[DFT (r2SCAN)] Ge (Fd-3m) with V on 3.12% of the Ge sites (1.4×10²¹ cm⁻³), periodic array of neutral dopants, at the undoped r2SCAN lattice, no spin-orbit coupling, conduction band edge taken at L (remark: not checked against measurements): share of the conduction band edge on V = 2.4 %, spin splitting of the conduction band edge (minority minus majority) = 0.021 eV